Simulation summary

[LAK ΔSCF on r2SCAN geometries] a-GaZnO (Ga:Zn = 1:1), Ga atom (with a share of the trapped electrons; neighbours O at 1.87, 1.92 and 1.93 Å; nearest metal Ga at 2.64 Å; 1.58 Å from the defect) at an O vacancy (charge 0; the missing O was bonded to 3 Ga; nearest metals Ga at 1.6 Å, Ga at 1.7 Å, Ga at 2.4 Å, Zn at 3.0 Å and Zn at 3.4 Å) (remark: not checked against measurements; a learned potential made the glass): core-electron binding energy shift ΔCEBE of Ga 2p from the Ga mean in the defect-free film = -0.19 eV
[LAK ΔSCF on r2SCAN geometries] a-GaZnO (Ga:Zn = 2:1), Ga atom (with a share of the trapped electrons; neighbours O at 1.87, 1.94 and 1.95 Å; nearest metal Zn at 2.33 Å; 5.92 Å from the defect) at interstitial H (charge -1; as a hydroxyl; nearest metals Zn at 2.3 Å, Ga at 2.4 Å, Zn at 2.9 Å, Ga at 2.9 Å and Ga at 3.1 Å) (remark: not checked against measurements; a learned potential made the glass; metals trap two of the electrons; includes a lasting rearrangement of the glass; without the cell's charged background, about 0.2 eV higher per unit of positive charge): core-electron binding energy shift ΔCEBE of Ga 2p from the Ga mean in the defect-free film = -1.01 eV
[r2SCAN ΔSCF] In-Ga-Zn oxide (amorphous, 2:3:1 metal atomic ratio), nearest metal to an H on metal at an O vacancy holding one H (charge +1) (remark: not checked against measurements; a learned potential made the glass; without the cell's charged background, about 0.2 eV higher per unit of positive charge; some sites include a lasting rearrangement of the glass): Ga 2p binding energy minus its mean value in the defect-free film (averaged over 20 Ga sites) = 0.12 eV, minimum Ga 2p core-level shift (CLS) across 20 Ga sites, referenced to the mean Ga binding energy in the defect-free film = -0.56 eV, Ga 2p binding energy minus its mean over Ga atoms in the defect-free film, highest of 20 sites where the atom in question is Ga = 0.67 eV, ΔBE(Ga 2p) vs. the defect-free film's Ga mean, avg. of the 13 sites bonded to 3 O + 1 H = 0.13 eV, ΔBE(Ga 2p) vs. the defect-free film's Ga mean, avg. of the 7 sites bonded to 4 O + 1 H = 0.10 eV
[HSE06 ΔSCF on r2SCAN geometries] a-InGaO (In:Ga = 1:1), Ga atom (neighbours O at 1.85, 1.86, 2.04 and 2.12 Å; H at 1.67 Å; nearest metal Ga at 3.10 Å; 1.67 Å from the defect) at an O vacancy holding two H (charge +2; as one H on metal and a hydroxyl; the missing O was bonded to 2 In and 2 Ga; nearest metals Ga at 2.0 Å, In at 2.3 Å, Ga at 2.3 Å, In at 3.0 Å and In at 3.3 Å) (remark: not checked against measurements; a learned potential made the glass; without the cell's charged background, about 0.2 eV higher per unit of positive charge): core-electron binding energy shift ΔCEBE of Ga 2p from the Ga mean in the defect-free film = 0.15 eV